Calculated properties

1. 4H-Ge, neutral germanium vacancy (site 2 of 2), 32-atom simulation cell, with respect to the elemental phases: PBEsol (remark: doubtful: it includes the strain energy of another functional's geometry) ΔE_f 2.5 eV
2. Hf2CSn MAX phase (No. 194), neutral carbon vacancy, 32-atom simulation cell, with respect to the elemental phases: SevenNet-0 (machine-learned potential) ΔE_f 2.9 eV
3. In3GaSe3S (P3m1), neutral Ga vacancy, 32-atom cell, from the pure elements: PBEsol+D3(BJ) (remark: doubtful: it includes the strain energy of another functional's geometry) ΔE_f 2.2 eV
4. hexagonal LiRh (No. 187), neutral rhodium vacancy, 36-atom supercell, Li-rich conditions: LDA (remark: doubtful: it includes the strain energy of another functional's geometry) ΔE_f 1.8 eV
5. monoclinic Li5TaO5 (No. 12), neutral interstitial tantalum, 33-atom simulation cell, with respect to the elemental phases: PBEsol ΔE_f 4.7 eV
6. O1-LiTiS2, neutral sulfur vacancy, 36-atom simulation cell, with respect to the elemental phases: RPBE (remark: doubtful: it includes the strain energy of another functional's geometry) ΔE_f 3.3 eV
7. NaAlSi (Cmme), neutral Si vacancy, under -1% of biaxial strain in the (110) plane, 24-atom cell, from the pure elements: revTPSS (remark: doubtful: it includes the strain energy of another functional's geometry) ΔE_f 1.3 eV
8. rhombohedral SnGe3SSe3 (No. 160), neutral germanium vacancy (next to 3 S and 3 Se), 32-atom simulation cell, with respect to the elemental phases: SevenNet-l3i5 (machine-learned potential) ΔE_f 0.2 eV
9. rhombohedral In2O3, neutral oxygen vacancy, 40-atom supercell, O-rich conditions: PW91 (remark: doubtful: it includes the strain energy of another functional's geometry) ΔE_f 3.6 eV
10. Mg6S2Se3Te (P3m1), neutral Se vacancy (site 3 of 3), 48-atom cell, from the pure elements: PBEsol ΔE_f 4.0 eV
11. trigonal ordered AlSe0.75S0.25 (No. 156), neutral aluminum vacancy (site 1 of 4), 32-atom simulation cell, with respect to the elemental phases: PBE+D3 (remark: doubtful: it includes the strain energy of another functional's geometry) ΔE_f 2.8 eV
12. rhombohedral ZnGeN2 (No. 166), neutral germanium vacancy, 28-atom simulation cell, with respect to the elemental phases: r2SCAN ΔE_f 5.1 eV
13. TaHfC2 (P-6m2), neutral C vacancy (next to 2 Hf and 3 Ta), 32-atom cell, from the pure elements: PBE (remark: doubtful) ΔE_f 2.5 eV
14. LiAlO2 (P41212), neutral Al interstitial, 32-atom cell, from the pure elements: PBE (remark: doubtful: it includes the strain energy of another functional's geometry) ΔE_f 4.7 eV
15. orthorhombic Pb3ZrTi2O9 (No. 35), neutral oxygen vacancy (next to 2 Ti), 30-atom simulation cell, with respect to the elemental phases: PBEsol (remark: doubtful: it relaxed to a cell whose proportions differ from the given one's by over 8%) ΔE_f 5.1 eV
16. trigonal Al3As2Sb (No. 156), neutral arsenic vacancy (site 1 of 4), 36-atom simulation cell, with respect to the elemental phases: LDA (remark: doubtful: it includes the strain energy of another functional's geometry) ΔE_f 4.4 eV
17. rhombohedral NaYS2 (No. 166), neutral sodium vacancy, 28-atom simulation cell, with respect to the elemental phases: PBE (remark: doubtful: it includes the strain energy of another functional's geometry) ΔE_f 3.4 eV
18. rhombohedral Th3Au4 (No. 148), neutral gold vacancy (site 3 of 3), 28-atom supercell, Au-rich conditions: r2SCAN ΔE_f 2.1 eV
19. monoclinic Sc4GaAl3N8 (No. 6), neutral aluminum vacancy (site 1 of 3), 32-atom simulation cell, with respect to the elemental phases: PET-OMat-S (machine-learned potential) ΔE_f 6.6 eV
20. WMo7N8 (Cm), neutral Mo vacancy (site 3 of 5), 32-atom cell, from the pure elements: SCAN (remark: doubtful: it includes the strain energy of another functional's geometry) ΔE_f 1.2 eV
21. Cs6AuCuO2 (P-6m2), neutral Cs vacancy (site 2 of 2), 30-atom cell, from the pure elements: WC (remark: doubtful: it includes the strain energy of another functional's geometry) ΔE_f 2.7 eV
22. orthorhombic Li2S (No. 71), neutral lithium vacancy, +3.6% biaxial (110) strain, 24-atom supercell, Li-rich conditions: PET-OMat-S+D3(BJ) (machine-learned potential) ΔE_f 3.3 eV
23. hexagonal ScZnSi (No. 187), neutral boron in an interstitial position, 36-atom simulation cell, with respect to the elemental phases: r2SCAN (remark: doubtful) ΔE_f 1.4 eV
24. triclinic ordered Sb2Se1.5Te1.5 (No. 1), neutral oxygen in an interstitial position, 30-atom simulation cell, with respect to the elemental phases: PBE ΔE_f -0.9 eV